First-principles data

According to r2SCAN meta-GGA, SrNiSiN (P4/nmm) has a density of states within about 0.2 eV of the Fermi level of 0.337 states/eV per atom.